First-principles data

## GeSe (germanium selenide) in P63/mmc
TM results
remark: doubtful: it includes the strain energy of another functional's geometry
E − E(Pmma): 51.86 meV/atom